First-principles data

r²SCAN on HSE06 geometries predicts that Al incorporated on the In sublattice in cubic indium(III) oxide (charge +1, spin 1/2, on the In site with 6 O at a mean 2.19 Å, about C2 symmetry, nucleus: In with 6 O at 2.16 to 2.33 Å, 2.33 Å from the atom with the most spin, mean of 2 alike) (remark: the isotropic part lacks core polarization) has an isotropic ¹¹⁵In hyperfine coupling a of -39.0 MHz and an axial ¹¹⁵In hyperfine coupling b (A∥ = a + 2b) of -1.56 MHz.

PBEsol on HSE06 geometries predicts that the N interstitial in IGZO (P2/m, no. 10) (Ga and Zn ordered in rows, charge +1, spin 1, about Cs symmetry, nucleus: In with 5 O at 2.09 to 2.26 Å and 1 N at 2.26 Å, 2.26 Å from the atom with the most spin, mean of 2 alike) (remark: this charge is never the stable one; the isotropic part lacks core polarization) has an isotropic ¹¹⁵In hyperfine coupling a of 110 MHz and an axial ¹¹⁵In hyperfine coupling b (A∥ = a + 2b) of 12.7 MHz.